## RuNiGe<sub>2</sub> in P2<sub>1</sub>/m, monoclinic, biaxial ε<sub>∥</sub> = +2.4%, (001) plane
GGA-PBE results
average DOS within approximately ±0.2 eV of the Fermi level: 0.415 states/eV per atom

## HfTiO<sub>4</sub> in Pc, monoclinic, uniaxial strain ε = -0.75% along [001]
PET-OMat-S (machine-learned potential) results
volume: 10.9 Å³/atom

## InGaSSe in R3m, rhombohedral
MACE-MPA-0+D3(BJ) (machine-learned potential) results
single-crystal elastic constant C44: 8.31 GPa

## CdAl<sub>2</sub>Se<sub>4</sub> in Fd-3m, cubic
PET-OMat-S (machine-learned potential) results
polycrystalline longitudinal sound velocity: 4.502 km/s
isotropic aggregate V<sub>S</sub>: 2.301 km/s
Debye temperature from elastic constants: 267.7 K

## BiAs3Se2Te4, sheet, on the lattice of BiSb3Se2Te4
GGA-PBE results
remark: doubtful
ionization potential: 5.30 eV

## Sc<sub>6</sub>Cr<sub>16</sub>Au<sub>7</sub> in Fm-3m, cubic
GGA-PBE results
volume: 17.4 Å³/atom

## Nb<sub>2</sub>O<sub>5</sub> in Pmm2, orthorhombic
GGA-PBEsol results
mass density: 5.126 g/cm3
mean nearest-neighbor separation: 1.916 angstrom
lattice parameter along the a axis: 3.807 angstrom
b-axis lattice constant: 7.314 angstrom
unit cell dimension c: 6.184 angstrom
mean first-shell distance at the Nb site: 1.994 angstrom
experiment: Nb2O5 (phase not stated): density = 4.47 g/cm³ (given as specific gravity)

## AuFeOS in R3m, rhombohedral, biaxial ε<sub>∥</sub> = +2.4%, (0001) plane
r²SCAN results
net magnetic moment μ: 0.55 Bohr magnetons per atom